Within LAK on r2SCAN geometries, a Zn atom (bonded to 4 O; 3.58 Å from the defect) at an O vacancy holding one H (charge +1; as H on metal; the missing O was bonded to 1 In, 1 Ga and 1 Zn; nearest metals Ga at 1.5 Å, Zn at 2.4 Å, In at 3.3 Å, Zn at 3.4 Å and Zn at 3.4 Å) in low-density amorphous InGaZnO4 (5.24 g/cm³) (remark: such values missed their lab check; a learned potential made the glass) is found to have a quadrupole coupling C_Q of ⁶⁷Zn of -19.2 MHz.